Calculated properties

r2SCAN gives Sr2Rh6As5 (space group I4/mmm) a mean net atomic charge of Sr from Bader analysis of 1.44 e, a mean net atomic charge of Rh from Bader analysis of -0.23 e and a mean net atomic charge of As from Bader analysis of -0.29 e.

r2SCAN predicts that ScHf3Pd4 (space group Pm) has a mean net atomic charge of Sc from Bader analysis of 1.61 e, a mean net atomic charge of Hf from Bader analysis of 1.64 e and a mean net atomic charge of Pd from Bader analysis of -1.63 e.

r2SCAN gives BaMg2Ni9 (space group R-3m) a mean net atomic charge of Ba from Bader analysis of 1.02 e, a mean net atomic charge of Mg from Bader analysis of 1.59 e and a mean net atomic charge of Ni from Bader analysis of -0.47 e.

r2SCAN predicts that CaBi2O4 (space group Pnma) has a mean net atomic charge of Ca from Bader analysis of 1.60 e, a mean net atomic charge of Bi from Bader analysis of 1.83 e and a mean net atomic charge of O from Bader analysis of -1.32 e.

r²SCAN+rVV10 gives Ca2SnBr6 (space group P-31m) a mean net atomic charge of Ca from Bader analysis of 1.56 e, a mean net atomic charge of Sn from Bader analysis of 1.18 e and a mean net atomic charge of Br from Bader analysis of -0.72 e.

r²SCAN+rVV10 predicts that MgSnP (space group C2/m) has a mean net atomic charge of Mg from Bader analysis of 1.62 e, a mean net atomic charge of Sn from Bader analysis of 0.24 e and a mean net atomic charge of P from Bader analysis of -1.86 e.

r2SCAN gives LaCoCu (space group P21/c) a mean net atomic charge of La from Bader analysis of 1.25 e, a mean net atomic charge of Co from Bader analysis of -0.64 e and a mean net atomic charge of Cu from Bader analysis of -0.62 e.

r2SCAN gives Y3ScRh (space group C2/m) a mean net atomic charge of Y from Bader analysis of 0.81 e, a mean net atomic charge of Sc from Bader analysis of 0.65 e and a mean net atomic charge of Rh from Bader analysis of -3.09 e.

r2SCAN predicts that SrCuGa (space group P2_13) has a mean net atomic charge of Sr from Bader analysis of 1.34 e, a mean net atomic charge of Cu from Bader analysis of -0.79 e and a mean net atomic charge of Ga from Bader analysis of -0.55 e.

r2SCAN predicts that Ta5Al4 (space group P63/mcm) has a mean net atomic charge of Ta from Bader analysis of -0.04 e and a mean net atomic charge of Al from Bader analysis of 0.05 e.

r2SCAN predicts that Ca2Ni3Al9 (space group Cmcm) has a mean net atomic charge of Ca from Bader analysis of 1.22 e, a mean net atomic charge of Ni from Bader analysis of -3.10 e and a mean net atomic charge of Al from Bader analysis of 0.76 e.

r2SCAN predicts that Cu2Zn7Ga2 (space group C2/m) has a mean net atomic charge of Cu from Bader analysis of -0.26 e, a mean net atomic charge of Zn from Bader analysis of 0.11 e and a mean net atomic charge of Ga from Bader analysis of -0.11 e.

r²SCAN+rVV10 predicts that Pb(AsF6)F (space group P-1) has a mean net atomic charge of Pb from Bader analysis of 1.68 e, a mean net atomic charge of As from Bader analysis of 3.27 e and a mean net atomic charge of F from Bader analysis of -0.71 e.

r²SCAN+U predicts that Rb2Pu3OsO12 (space group P-1) has a mean net atomic charge of Rb from Bader analysis of 0.90 e, a mean net atomic charge of Pu from Bader analysis of 2.56 e, a mean net atomic charge of Os from Bader analysis of 2.79 e and a mean net atomic charge of O from Bader analysis of -1.02 e.

r2SCAN gives Sr8PtAu2N (space group P2/m) a mean net atomic charge of Sr from Bader analysis of 1.10 e, a mean net atomic charge of Pt from Bader analysis of -2.47 e, a mean net atomic charge of Au from Bader analysis of -2.14 e and a mean net atomic charge of N from Bader analysis of -2.08 e.

r²SCAN+U gives KCe2NbO6 (space group C2/m) a mean net atomic charge of K from Bader analysis of 0.84 e, a mean net atomic charge of Ce from Bader analysis of 2.15 e, a mean net atomic charge of Nb from Bader analysis of 2.71 e and a mean net atomic charge of O from Bader analysis of -1.31 e.

r2SCAN predicts that CaPt7Bi2P2 (space group I4/mmm) has a mean net atomic charge of Ca from Bader analysis of 1.35 e, a mean net atomic charge of Pt from Bader analysis of -0.48 e, a mean net atomic charge of Bi from Bader analysis of 0.67 e and a mean net atomic charge of P from Bader analysis of 0.34 e.

r2SCAN predicts that BaLaRh4 (space group F-43m) has a mean net atomic charge of Ba from Bader analysis of 1.04 e, a mean net atomic charge of La from Bader analysis of 1.44 e and a mean net atomic charge of Rh from Bader analysis of -0.62 e.

r²SCAN+rVV10 gives RbNbS6 (space group Cc) a mean net atomic charge of Rb from Bader analysis of 0.84 e, a mean net atomic charge of Nb from Bader analysis of 1.90 e and a mean net atomic charge of S from Bader analysis of -0.46 e.

r2SCAN predicts that Dy2AuAl6Si4 (space group R-3m) has a mean net atomic charge of Dy from Bader analysis of 1.54 e, a mean net atomic charge of Au from Bader analysis of -4.02 e, a mean net atomic charge of Al from Bader analysis of 1.86 e and a mean net atomic charge of Si from Bader analysis of -2.56 e.

r²SCAN+U+rVV10 gives Rb2SrMnI6 (space group R-3) a mean net atomic charge of Rb from Bader analysis of 0.85 e, a mean net atomic charge of Sr from Bader analysis of 1.53 e, a mean net atomic charge of Mn from Bader analysis of 1.25 e and a mean net atomic charge of I from Bader analysis of -0.75 e.

r2SCAN gives NbRhZn (space group P-62m) a mean net atomic charge of Nb from Bader analysis of 1.08 e, a mean net atomic charge of Rh from Bader analysis of -1.05 e and a mean net atomic charge of Zn from Bader analysis of -0.03 e.

r2SCAN predicts that RbKNaH3 (space group P2_1/m) has a mean net atomic charge of Rb from Bader analysis of 0.77 e, a mean net atomic charge of K from Bader analysis of 0.78 e, a mean net atomic charge of Na from Bader analysis of 0.82 e and a mean net atomic charge of H from Bader analysis of -0.79 e.

r2SCAN predicts that Sr3Cu2Al2 (space group Pbcm) has a mean net atomic charge of Sr from Bader analysis of 1.23 e, a mean net atomic charge of Cu from Bader analysis of -1.23 e and a mean net atomic charge of Al from Bader analysis of -0.61 e.

r²SCAN+U gives Li2PuF8 (space group I4/mmm) a mean net atomic charge of Li from Bader analysis of 0.94 e, a mean net atomic charge of Pu from Bader analysis of 3.07 e and a mean net atomic charge of F from Bader analysis of -0.62 e.

r2SCAN predicts that Ti4Pt2O (space group Fd-3m) has a mean net atomic charge of Ti from Bader analysis of 1.45 e, a mean net atomic charge of Pt from Bader analysis of -2.18 e and a mean net atomic charge of O from Bader analysis of -1.45 e.

r2SCAN gives Rh3Zn2Ga (space group P4/mmm) a mean net atomic charge of Rh from Bader analysis of -0.54 e, a mean net atomic charge of Zn from Bader analysis of 0.47 e and a mean net atomic charge of Ga from Bader analysis of 0.69 e.

r²SCAN+rVV10 gives RhBrCl2 (space group C2/m) a mean net atomic charge of Rh from Bader analysis of 0.91 e, a mean net atomic charge of Br from Bader analysis of -0.19 e and a mean net atomic charge of Cl from Bader analysis of -0.36 e.

r2SCAN gives Zr2Ag2GeSiAs2 (space group P-4m2) a mean net atomic charge of Zr from Bader analysis of 1.63 e, a mean net atomic charge of Ag from Bader analysis of 0.02 e, a mean net atomic charge of Ge from Bader analysis of -0.67 e, a mean net atomic charge of Si from Bader analysis of -0.56 e and a mean net atomic charge of As from Bader analysis of -1.04 e.

r2SCAN gives La4AgSiN (space group Cmcm) a mean net atomic charge of La from Bader analysis of 1.39 e, a mean net atomic charge of Ag from Bader analysis of -1.74 e, a mean net atomic charge of Si from Bader analysis of -1.99 e and a mean net atomic charge of N from Bader analysis of -1.82 e.

r2SCAN predicts that Pd6Zn (space group R-3m) has a mean net atomic charge of Pd from Bader analysis of -0.09 e and a mean net atomic charge of Zn from Bader analysis of 0.56 e.

r2SCAN predicts that PbBiMnO6 (space group P-31c) has a mean net atomic charge of Pb from Bader analysis of 1.82 e, a mean net atomic charge of Bi from Bader analysis of 2.57 e, a mean net atomic charge of Mn from Bader analysis of 1.98 e and a mean net atomic charge of O from Bader analysis of -1.06 e.